Task: estimate the harmonic transition-state theory on optB88-vdW//rev-vdW-DF2 result for the reaction Rh(hfac)(CO)2* + O* → Rh(CO)2* + CF3C(O)2CHC(CF3)O* on Rh(100) (hfac: hexafluoroacetylacetonate) (remark: the same calculation in rev-vdW-DF2 missed its lab check on barriers; only an estimate, as no saddle converged).
Answer: common logarithm of the rate constant of the forward reaction in s⁻¹ per site, at 200 °C and unit coverages 1.0, common logarithm of the rate constant of the forward reaction in s⁻¹ per site, at 300 °C and unit coverages 3.1, common logarithm of the rate constant of the forward reaction in s⁻¹ per site, at 400 °C and unit coverages 4.6 and log10 kb (s⁻¹ per site, unit coverages) at 300 °C 10.3

Task: estimate the harmonic transition-state theory on rev-vdW-DF2 result for MoCl4(ads) → MoCl3(ads) + Cl(ads) on Mo(110) at a NH precoverage of 7.1 nm⁻² (surface cell area 1.12 nm²) (remark: this method missed its lab check on clean surfaces' barriers; the layer rearranges into a higher form than its reference, and a lower one may exist; it may split as it lands; the layer has a lower arrangement that the search missed; the search may have missed a lower arrangement of the layer; may be too fast, as any rise to the separated fragments isn't counted).
Answer: log10 of the forward rate constant in s⁻¹ at 200 °C 9.4, log10 of the forward rate constant in s⁻¹ at 300 °C 9.9 and log10 of the forward rate constant in s⁻¹ at 400 °C 10.3

Q: What does harmonic transition-state theory on optB88-vdW//rev-vdW-DF2 give for N2O(ads) → N2(ads) + O(ads) on Ru(0001) at a CO precoverage of 9.8 nm⁻² (surface cell area 1.02 nm²) (remark: the same calculation in rev-vdW-DF2 missed its lab check on clean surfaces' barriers)?
A: The log10 of the forward rate constant in s⁻¹ at 200 °C is 8.0, the log10 of the forward rate constant in s⁻¹ at 300 °C is 8.8, the log10 of the forward rate constant in s⁻¹ at 400 °C is 9.3, the log10 kb (s⁻¹ per site, unit coverages) at 300 °C is -15.6 and the log10 of the reactive sticking probability at 300 °C, assuming no blocking by the layer is -0.2.

Q: What does harmonic transition-state theory on rev-vdW-DF2 give for the reaction hfac* → CF3C(O)CC(CF3)O* + H* on Al/Cu-terminated η2-CuAl(001) (axes b < c < a) (hfac: hexafluoroacetylacetonate) (remark: this method missed its lab check on barriers; a much lower path may exist)?
A: The log10 of the forward rate constant in s⁻¹ at 200 °C is -3.5, the log10 of the forward rate constant in s⁻¹ at 300 °C is -0.4, the log10 of the forward rate constant in s⁻¹ at 400 °C is 1.7 and the log10 kb (s⁻¹ per site, unit coverages) at 300 °C is 4.0.